Calculated properties

| Crystal | Symmetry | expt. | Functional | Result |
|---|---|---|---|---|
| Ni5Pt6Zn | Immm | - | r2SCAN meta-GGA | N_3d(EF) of Ni in states/(eV·Ni atom) 1.11; N_5d(EF) of Pt in states/(eV·Pt atom) 0.49; N_3d(EF) of Zn in states/(eV·Zn atom) 0.013 |
| Ba3Sc2HfO9 | P-3m1 | - | HSE06 hybrid DFT | maximum absolute local magnetic moment on O (atomic-sphere integration) 0.44 μB |
| Ti₆FeIn₂ | Amm2, No. 38 | - | r2SCAN meta-GGA | bare plasma frequency ωpl 1.05 eV; rms band velocity at the Fermi level 0.99 ×10⁵ m/s; λ × ρ0 48.2 ×10⁻¹⁶ Ω m²; smallest principal plasma frequency 0.87 eV; max. plasma freq. 1.16 eV; resistivity scaling figure of merit ρλ for the best axis 40.4 ×10⁻¹⁶ Ω m² |
| monoclinic tantalum trisulfide | - | - | r2SCAN+rVV10 | average Bader charge of Ta 2.06 e; average Bader charge of S -0.69 e |
| BaBi₄Cu₃O₁₂ | Im3̄, No. 204 | - | r2SCAN+U | density of states at the Fermi level 0.12 per eV per atom |
| tetragonal copper(I) sulfide | - | Cu2S (chalcocite, P21/c): band gap 1.2 eV (direct) | HSE06 hybrid DFT | calculated band-gap energy 1.7 eV |
| Sc₃Cu₃Ge₂Si | P6̄2m, No. 189 | - | r2SCAN meta-GGA | scandium electric field gradient (Vzz) 1.61 ×10²¹ V/m²; (Vxx − Vyy)/Vzz at the Sc site 0.90; abs(CQ) for Sc 8.55 MHz; position of the highest-frequency peak in the scandium NQR spectrum 1.67 MHz; copper electric field gradient (Vzz) -0.12 ×10²¹ V/m²; (Vxx − Vyy)/Vzz at the Cu site 0.74 |
| CaMg₂P₂ | P3̄m1, No. 164 | - | r2SCAN shifted to the HSE06 gap | long-wavelength refractive index 2.63; ε_inf 6.91; real part of the complex refractive index at 589 nm 2.86; Δn (long-wavelength limit) 0.051; birefringence (λ = 589 nm) 0.070; direct optical absorption onset E_onset at 1 μm⁻¹ 3.21 eV |